Within ωB97M-V//ωB97X-D3(BJ), the gas-phase dissociative ionization e⁻ + MgCl(NEt2) → Mg(NEt2) + Cl⁺ + 2 e⁻ (remark: not checked against measurements) is found to have an E$_{th}$ (thermochemical, 0 K) of 18.01 eV.

Within ωB97M-V//ωB97X-D3(BJ), the gas-phase ion-pair formation e⁻ + ZrCl3(SMe) → ZrCl3⁺ + SMe⁻ + e⁻ (remark: not checked against measurements) is found to have an E$_{th}$ (thermochemical, 0 K) of 9.60 eV.

Within B2GP-PLYP-D3(BJ)//ωB97X-D3(BJ), the gas-phase dissociative ionization e⁻ + CoI(CO)3 → CoI(CO)2 + CO⁺ + 2 e⁻ (remark: not checked against measurements; a ground state's spin is unsure) is found to have an E$_{th}$ (thermochemical, 0 K) of 15.13 eV.

Within CCSD(T)//ωB97X-D3(BJ), the SiF$_{2}$I⁺ + H + 2e⁻ channel in electron ionization of gaseous SiHF$_{2}$I (remark: not checked against measurements) is found to have an E$_{th}$ (thermochemical, 0 K) of 12.06 eV.

the gas-phase DEA reaction C$_{2}$H$_{5}$I + e⁻ → CH$_{3}$CHI⁻ + H (parent molecule: iodoethane) was studied in CCSD(T)//ωB97X-D3(BJ) (remark: not checked against measurements), where its E$_{th}$ (thermochemical, 0 K) equals 3.24 eV.

Within PBE0-D3(BJ)//ωB97X-D3(BJ), the gas-phase dissociative electron attachment e⁻ + SiMe2(NHtBu) → SiMe2 + NHtBu⁻ (remark: not checked against measurements) is found to have an E$_{th}$ (thermochemical, 0 K) of 2.65 eV.

the gas-phase dissociative electron attachment e⁻ + Hf(NH2)(NMe2) → Hf(NMe2) + NH2⁻ was studied in CCSD(T)//ωB97X-D3(BJ) (remark: not checked against measurements), where its E$_{th}$ (thermochemical, 0 K) equals 3.75 eV.

Within B2GP-PLYP-D3(BJ)//ωB97X-D3(BJ), the gas-phase dissociative ionization e⁻ + HfCpH → HfCp⁺ + H + 2 e⁻ (remark: not checked against measurements; a ground state's spin is unsure; a structure keeps a stray imaginary mode) is found to have an E$_{th}$ (thermochemical, 0 K) of 8.96 eV.

Within r2SCAN-D4//ωB97X-D3(BJ), the gas-phase ion-pair formation e⁻ + CH3I → CH2I⁺ + H⁻ + e⁻ (remark: not checked against measurements) is found to have an E$_{th}$ (thermochemical, 0 K) of 11.92 eV.

Within B2GP-PLYP-D3(BJ)//ωB97X-D3(BJ), the gas-phase dissociative electron attachment e⁻ + P(OMe)2 → P(OMe) + OCH3⁻ (remark: not checked against measurements) is found to have an E$_{th}$ (thermochemical, 0 K) of 2.06 eV.

the gas-phase dissociative ionization e⁻ + Ni(CO)3(N2) → Ni(CO)2(N2) + CO⁺ + 2 e⁻ was studied in PBE0-D3(BJ)//ωB97X-D3(BJ) (remark: not checked against measurements), where its E$_{th}$ (thermochemical, 0 K) equals 15.07 eV.

Within ωB97M-V//ωB97X-D3(BJ), the gas-phase dissociative ionization e⁻ + MoCl3(OEt) → MoCl3 + OEt⁺ (rearranged) + 2 e⁻ (remark: not checked against measurements) is found to have an E$_{th}$ (thermochemical, 0 K) of 9.47 eV.